At the ωB97X-D3(BJ) level, gaseous GaH2(OMe)⁻ (doublet, anion of: dihydrido(methoxo)gallium) shows a Hirshfeld spin population on the methoxy ligand of 0.09.

According to ωB97X-D3(BJ), gaseous InMe2(OMe)⁻ (doublet, anion of: methoxodimethylindium) has a Hirshfeld spin population on the methoxy ligand of 0.06.

At the ωB97X-D3(BJ) level, gaseous SnH2(OMe) (name: dihydrido(methoxo)tin) shows a Hirshfeld spin population on the methoxy ligand of 0.11.